crystal & symmetry & method & result \\
\hline
niobium molybdenum telluride NbMoTe₄ & P6̄m2 & r²SCAN, for the best-conducting or the mean polarisation & photon energy at which transitions between bands give an ε2 of 1 for the best-conducting or the mean polarisation 0.61 eV; energy of the lowest plasmon for the best-conducting or the mean polarisation 0.49 eV \\
Sr2Ta5O9 & P4/mmm & r²SCAN, for the best-conducting or the mean polarisation & photon energy at which transitions between bands give an ε2 of 1 for the best-conducting or the mean polarisation 0.91 eV; energy of the lowest plasmon for the best-conducting or the mean polarisation 0.98 eV \\
Sr2Ir & Fm-3m & r²SCAN, for the best-conducting or the mean polarisation & photon energy at which transitions between bands give an ε2 of 1 for the best-conducting or the mean polarisation 1.05 eV; energy of the lowest plasmon for the best-conducting or the mean polarisation 0.82 eV \\
Sc3C2 & R-3m & r²SCAN+rVV10, for the best-conducting or the mean polarisation & photon energy at which transitions between bands give an ε2 of 1 for the best-conducting or the mean polarisation 0.53 eV \\
La₃P₂Te & P3̄m1 & r²SCAN, for the best-conducting or the mean polarisation & photon energy at which transitions between bands give an ε2 of 1 for the best-conducting or the mean polarisation 0.45 eV; energy of the lowest plasmon for the best-conducting or the mean polarisation 1.20 eV \\
La₃B₂N₄ & Immm & r²SCAN, for the best-conducting or the mean polarisation & photon energy at which transitions between bands give an ε2 of 1 for the best-conducting or the mean polarisation 0.40 eV \\
indium sulfide In₁₁S₁₆ & P4̄m2 & r²SCAN, for the best-conducting or the mean polarisation & photon energy at which transitions between bands give an ε2 of 1 for the best-conducting or the mean polarisation 0.34 eV; energy of the lowest plasmon for the best-conducting or the mean polarisation 0.90 eV \\
intermetallic HfPdCuIn & F4̄3m & r²SCAN+rVV10, for the best-conducting or the mean polarisation & photon energy at which transitions between bands give an ε2 of 1 for the best-conducting or the mean polarisation 0.34 eV \\
calcium lanthanum telluride Ca₄LaTe₅ & I4/mmm & r²SCAN, for the best-conducting or the mean polarisation & photon energy at which transitions between bands give an ε2 of 1 for the best-conducting or the mean polarisation 1.32 eV; energy of the lowest plasmon for the best-conducting or the mean polarisation 0.97 eV \\
calcium neodymium boride CaNdB₁₂ & Fm3̄m & r²SCAN, for the best-conducting or the mean polarisation & photon energy at which transitions between bands give an ε2 of 1 for the best-conducting or the mean polarisation 0.43 eV; energy of the lowest plasmon for the best-conducting or the mean polarisation 1.58 eV \\
potassium tantalum oxide K₃Ta₁₂O₃₁ & Pm & r²SCAN, for the best-conducting or the mean polarisation & photon energy at which transitions between bands give an ε2 of 1 for the best-conducting or the mean polarisation 3.62 eV; energy of the lowest plasmon for the best-conducting or the mean polarisation 0.87 eV \\
iridium tungsten oxide IrWO₆ & P2₁/c & r²SCAN, for the best-conducting or the mean polarisation & photon energy at which transitions between bands give an ε2 of 1 for the best-conducting or the mean polarisation 0.33 eV \\